Simulation summary

Crystal; Space group; Theory; Remark; Result
ordered Ge₀.₈Sn₀.₂O; I4; r2SCAN; doubtful; direction-averaged hole mass mh (harmonic mean) 1.518 mₑ
O1 Sb3 Te3; P6₃/m; MACE-MPA-0 (machine-learned potential); -; "C44 4.60 GPa; Poisson's ratio from the Hill-averaged bulk and shear moduli 0.364; longitudinal wave velocity of the polycrystalline aggregate 2.935 km/s; speed of sound (shear waves, polycrystal) 1.357 km/s; Debye temperature derived from elastic moduli 145.0 K"